Calculated properties

At the DFT-r2SCAN level, an In atom (bonded to 5 O; 3.61 Å from the defect) at interstitial H (charge -1; as H on metal; nearest metals Zn at 1.6 Å, Zn at 1.6 Å, In at 2.9 Å, In at 2.9 Å and In at 3.2 Å) in amorphous In-Zn oxide (In:Zn = 1:1) (remark: such values missed their lab check, which had only other elements; a learned potential made the glass; usually not the lowest form at this charge; includes a lasting rearrangement of the glass) shows a nuclear quadrupole interaction constant C_Q(¹¹⁵In) of 191 MHz and an EFG asymmetry parameter η of 0.54.

At the HSE06 on r²SCAN geometries level, an In atom (bonded to 5 O; 3.59 Å from the defect) at interstitial H (charge +1; as a hydroxyl; nearest metals In at 2.6 Å, In at 2.7 Å, In at 2.7 Å, Ga at 2.8 Å and In at 3.0 Å) in amorphous 3:2:1 indium-gallium-zinc oxide (remark: such values missed their lab check, which had only other elements; a learned potential made the glass) shows a nuclear quadrupole interaction constant C_Q(¹¹⁵In) of -193 MHz.

At the LAK on r²SCAN geometries level, an In atom (bonded to 6 O; 3.19 Å from the defect) at an O vacancy holding one H (charge -1; as H on metal; the missing O was bonded to 2 In and 1 Ga; nearest metals Ga at 1.6 Å, In at 1.7 Å, In at 2.4 Å, Zn at 3.3 Å and Zn at 3.7 Å) in amorphous 5:1:6 indium-gallium-zinc oxide (remark: such values missed their lab check, which had only other elements; a learned potential made the glass; it may ionize in a larger cell; metals trap two of the electrons, and in HSE06 such forms are almost never as stable as charge +1) shows a nuclear quadrupole interaction constant C_Q(¹¹⁵In) of -198 MHz.

At the DFT-r2SCAN level, an In atom (with a share of the trapped electrons; neighbours O at 2.19, 2.22, 2.26 and 2.27 Å; nearest metal In at 2.85 Å; 2.15 Å from the defect) at an O vacancy (charge 0; the missing O was bonded to 3 In and 1 Zn; nearest metals In at 2.0 Å, In at 2.1 Å, In at 2.5 Å, Zn at 2.8 Å and In at 3.0 Å) in amorphous In-Zn oxide (In:Zn = 2:1) (remark: such values missed their lab check, which had only other elements; a learned potential made the glass; it may ionize in a larger cell; the sign means little, as η is near 1) shows a nuclear quadrupole interaction constant C_Q(¹¹⁵In) of 101 MHz and an EFG asymmetry parameter η of 0.76.

At the LAK on r²SCAN geometries level, an In atom (with a share of the trapped electrons; neighbours O at 2.11, 2.16, 2.27 and 2.48 Å; nearest metal In at 2.82 Å; 3.01 Å from the defect) at an O vacancy (charge 0; the missing O was bonded to 2 In, 1 Ga and 1 Zn; nearest metals Ga at 2.2 Å, Zn at 2.2 Å, In at 2.3 Å, In at 2.6 Å and In at 3.0 Å) in amorphous In-Ga-Zn oxide (In:Ga:Zn = 2:1:1) (remark: such values missed their lab check, which had only other elements; a learned potential made the glass; includes a lasting rearrangement of the glass) shows a nuclear quadrupole interaction constant C_Q(¹¹⁵In) of -376 MHz and an EFG asymmetry parameter η of 0.62.

At the DFT-r2SCAN level, an In atom (bonded to 6 O; to 5 O without the defect; 3.92 Å from the defect) at interstitial H (charge -1; as H on metal; nearest metals Zn at 1.5 Å, Zn at 1.8 Å, Zn at 1.9 Å, Zn at 2.9 Å and Zn at 3.4 Å) in amorphous 2:1:3 indium-gallium-zinc oxide (remark: such values missed their lab check, which had only other elements; a learned potential made the glass; usually not the lowest form at this charge; includes a lasting rearrangement of the glass) shows a nuclear quadrupole interaction constant C_Q(¹¹⁵In) of 306 MHz and an EFG asymmetry parameter η of 0.88.

According to HSE06 on r²SCAN geometries, an In atom (with a share of the trapped electrons; neighbours O at 2.09, 2.17, 2.17 and 2.17 Å; nearest metal In at 2.87 Å; 2.67 Å from the defect) at interstitial H (charge -1; as a hydroxyl; nearest metals Zn at 2.5 Å, Zn at 2.6 Å, In at 2.7 Å, In at 2.7 Å and In at 2.8 Å) in amorphous indium zinc oxide with an atomic In:Zn ratio of 5:1 (remark: such values missed their lab check, which had only other elements; a learned potential made the glass; it may ionize in a larger cell; metals trap two of the electrons, and in HSE06 such forms are almost never as stable as charge +1) has a nuclear quadrupole interaction constant C_Q(¹¹⁵In) of 132 MHz and an EFG asymmetry parameter η of 0.86.

At the LAK on r²SCAN geometries level, an In atom (bonded to 6 O; to 5 O without the defect; 3.14 Å from the defect) at an O vacancy (charge +2; the missing O was bonded to 4 In; nearest metals In at 2.2 Å, In at 2.6 Å, In at 2.7 Å, In at 3.1 Å and In at 3.6 Å) in amorphous In-Ga-Zn oxide (In:Ga:Zn = 3:1:1) (remark: such values missed their lab check, which had only other elements; a learned potential made the glass) shows a nuclear quadrupole interaction constant C_Q(¹¹⁵In) of -285 MHz.

At the LAK on r²SCAN geometries level, an In atom (bonded to 6 O; to 5 O without the defect; 2.64 Å from the defect) at interstitial H (charge -1; as a hydroxyl; nearest metals Ga at 2.6 Å, In at 2.6 Å, In at 2.6 Å, Ga at 3.1 Å and In at 3.2 Å) in amorphous In-Ga oxide (In:Ga = 1:1) (remark: such values missed their lab check, which had only other elements; a learned potential made the glass; it may ionize in a larger cell; metals trap two of the electrons, and in HSE06 such forms are almost never as stable as charge +1; includes a lasting rearrangement of the glass) shows a nuclear quadrupole interaction constant C_Q(¹¹⁵In) of 120 MHz.

At the LAK on r²SCAN geometries level, an In atom (bonded to 6 O at 2.07 to 2.35 Å) in amorphous indium gallium oxide with an atomic In:Ga ratio of 2:1 (quenched structure 4, no defects) (remark: such values missed their lab check, which had only other elements; a learned potential made the glass) shows a nuclear quadrupole interaction constant C_Q(¹¹⁵In) of 224 MHz.

According to r²SCAN with semicore states, an In atom (bonded to 5 O at 2.03 to 2.31 Å) in amorphous In-Ga-Zn oxide (In:Ga:Zn = 10:1:1) (defect-free, quenched sample 6) (remark: such values missed their lab check, which had only other elements; a learned potential made the glass) has a nuclear quadrupole interaction constant C_Q(¹¹⁵In) of -170 MHz.

At the HSE06 on r²SCAN geometries level, an In atom (bonded to 6 O; 3.45 Å from the defect) at an O vacancy holding one H (charge -1; as H on metal; the missing O was bonded to 3 In and 1 Ga; nearest metals In at 1.9 Å, In at 2.0 Å, Ga at 2.1 Å, In at 2.7 Å and Ga at 3.7 Å) in amorphous indium gallium oxide with an atomic In:Ga ratio of 3:1 (remark: such values missed their lab check, which had only other elements; a learned potential made the glass; it may ionize in a larger cell; metals trap two of the electrons, and in HSE06 such forms are almost never as stable as charge +1; the sign means little, as η is near 1) shows a nuclear quadrupole interaction constant C_Q(¹¹⁵In) of -93 MHz.

According to DFT-r2SCAN, an In atom (bonded to 5 O and 1 H; to 6 O without the defect; 1.83 Å from the defect) at an O vacancy holding one H (charge -1; as H on metal; the missing O was bonded to 3 In and 1 Zn; nearest metals In at 2.1 Å, In at 2.1 Å, In at 2.4 Å, Zn at 2.4 Å and Zn at 3.0 Å) in a-InGaZnO₄ (remark: such values missed their lab check, which had only other elements; a learned potential made the glass; it may ionize in a larger cell; metals trap two of the electrons, and in HSE06 such forms are almost never as stable as charge +1) has a nuclear quadrupole interaction constant C_Q(¹¹⁵In) of -280 MHz and an EFG asymmetry parameter η of 0.87.

At the LAK on r²SCAN geometries level, an In atom (bonded to 6 O; 2.64 Å from the defect) at interstitial H (charge +1; as a hydroxyl; nearest metals Zn at 2.5 Å, In at 2.6 Å, In at 2.7 Å, Zn at 2.9 Å and In at 3.1 Å) in amorphous 2:1:2 indium-gallium-zinc oxide (remark: such values missed their lab check, which had only other elements; a learned potential made the glass) shows a nuclear quadrupole interaction constant C_Q(¹¹⁵In) of 91 MHz.

At the LAK on r²SCAN geometries level, an In atom (bonded to 6 O; 2.77 Å from the defect) at an O vacancy holding two H (charge 0; as two H on metals; the missing O was bonded to 1 In and 2 Ga; nearest metals Ga at 2.0 Å, Ga at 2.2 Å, In at 2.3 Å, Ga at 2.8 Å and Ga at 3.5 Å) in amorphous indium gallium oxide with an atomic In:Ga ratio of 1:2 (remark: such values missed their lab check, which had only other elements; a learned potential made the glass) shows a nuclear quadrupole interaction constant C_Q(¹¹⁵In) of -199 MHz.

At the DFT-r2SCAN level, an In atom (bonded to 4 O; 3.78 Å from the defect) at interstitial H (charge -1; as H on metal; nearest metals In at 1.7 Å, In at 3.1 Å, In at 3.1 Å, In at 3.2 Å and In at 3.5 Å) in a-In₂O₃ (remark: such values missed their lab check, which had only other elements; a learned potential made the glass; usually not the lowest form at this charge; includes a lasting rearrangement of the glass) shows a nuclear quadrupole interaction constant C_Q(¹¹⁵In) of 278 MHz and an EFG asymmetry parameter η of 0.61.